When AuAl3As2Se2 (P-4m2) is calculated with PBEsol+U, the hole mass (harmonic mean over directions) is 0.191 m_e.
We ran r2SCAN+SOC on RbKTl2Br2Cl2 (P2/m) (remark: doubtful) and found that its hole mass (harmonic mean over directions) is 1.232 m_e.